Computed values

Formula  Symmetry  Theory  Remark  Excess enthalpy over a mechanical mixture of Pa-3 PdTe2 and Pa-3 PdS2 [meV per atom]
Pd4TeS7  R3  GGA-PBE  doubtful: the cell and its end members may not have kept one structure  27.41